Calculated properties

According to PBEsol, HfTi in C2/m (remark: doubtful: it includes the strain energy of another functional's geometry) has an alloy formation energy referenced to the P63/mmc phases of hafnium and titanium of 32.82 meV per atom.